DFT results

PBEsol gives the point defect Rh$_{\mathrm{Ir}}^{0}$ in IrRh$_3$ (Pmmm, No. 47) (32-atom cell, Ir-rich) a formation energy of 0.1 eV.
rVV10 gives PoHgSe$_2$ (C2/m, No. 12) a shear modulus (Hill average) of 15.20 GPa, a Young's modulus (Hill average) of 39.30 GPa and a Poisson's ratio (Hill average) of 0.293.